DFT results

trigonal Mg₂ZnO₃(112̄0) in P3̄m1, trigonal (6.0 Å thick film) was studied in SevenNet-0 (machine-learned potential), where its surface energy γ equals 1.85 J/m².
Within PET-MAD-S 1.6 (machine-learned potential), the (11-20) surface of Ga3P2Sb in P3m1 (4.0 Å film) is found to have a surface energy γ of 0.53 J/m².
Within PBEsol, orthorhombic TiVCo₂Si₂(100) in Pmn2₁, orthorhombic (7.2 Å thick film) (remark: doubtful: it includes the strain energy of another functional's geometry) is found to have a surface energy γ of 3.09 J/m².
Within r2SCAN+rVV10, monoclinic TlBS₃(010) in P2₁/c, monoclinic (5.9 Å thick film) (remark: doubtful: it includes the strain energy of another functional's geometry) is found to have a surface energy γ of 0.20 J/m².
rhombohedral GaBAsSb(112̄0) in R3m, rhombohedral (7.6 Å thick film) was studied in PBE (remark: doubtful: it includes the strain energy of another functional's geometry), where its surface energy γ equals 0.64 J/m².
Within r2SCAN, orthorhombic NbMoAs₂(100) in Imm2, orthorhombic (8.3 Å thick film) (remark: doubtful: it includes the strain energy of another functional's geometry) is found to have a surface energy γ of 2.04 J/m².
Within PBEsol, trigonal Ti₂ZrCN₂(112̄0) in P3m1, trigonal (7.7 Å thick film) is found to have a surface energy γ of 3.03 J/m².
orthorhombic MgCoO₂(100) in Pmn2₁, orthorhombic (8.2 Å thick film) was studied in r2SCAN (remark: not the ground state; doubtful: it includes the strain energy of another functional's geometry), where its surface energy γ equals 1.32 J/m².
Within PBEsol+SOC, fluorite-type platinum dialuminide(111) in Fm3̄m, cubic (13.6 Å thick film) (remark: doubtful: it includes the strain energy of another functional's geometry) is found to have a surface energy γ of 1.32 J/m².
cubic CoCuAl(110) in F4̄3m, cubic (5.9 Å thick film) was studied in PBEsol (remark: doubtful: it includes the strain energy of another functional's geometry), where its surface energy γ equals 1.72 J/m².
Within PET-OMAD-S (machine-learned potential), β-digallium triselenide(010) in Cc, monoclinic (6.0 Å thick film) is found to have a surface energy γ of 0.35 J/m².
The (100) surface of WMoN2 in Imm2 (7.2 Å film) was studied in PET-OMAD-S (machine-learned potential), where its surface energy γ equals 2.02 J/m².
The (11-20) surface of AgAl in R-3m (10.2 Å film) was studied in PW91 (remark: doubtful: it includes the strain energy of another functional's geometry), where its surface energy γ equals 0.76 J/m².
Na3As-type sodium antimonide(0001) (9.5 Å thick film) was studied in PBE+D3(BJ) (remark: doubtful: it includes the strain energy of another functional's geometry), where its surface energy γ equals 0.41 J/m².
orthorhombic ordered PdGe₀.₅Si₀.₅(010) in Pmc2₁, orthorhombic (6.3 Å thick film) was studied in optB86b-vdW (remark: doubtful: it includes the strain energy of another functional's geometry), where its surface energy γ equals 1.70 J/m².
Within PBE, hexagonal TiPdGe(101̄0) in P6̄2m, hexagonal (15.4 Å thick film) is found to have a surface energy γ of 1.71 J/m².